Computed values

At the transition-state theory on optB88-vdW//r2SCAN+rVV10 (no better than guessing on published processes) level, the initial uptake of (cyclopentadienyl)tris(dimethylamido)hafnium after the inhibitor hexanethiol (100 Pa; a layer with a one-molecule gap in each cell wherever it stays) on bare Cu(111) vs. a-SiO2 (4.1 OH/nm²) (10 Pa precursor partial pressure) (remark: r2SCAN+rVV10 missed its lab check on sticking probabilities; first steps on ideal surfaces, not a film's selectivity; one patch of a glass that a learned potential made; the slab has a lower form; this approach missed its lab check on selectivity; uptake on Cu(111) is rough) shows a log10 of the uptake selectivity for Cu(111) over SiO2 (ratio of rates) at 150 °C of -38.1 and a log10 of the uptake selectivity for Cu(111) over SiO2 (ratio of rates) at 250 °C of -32.1.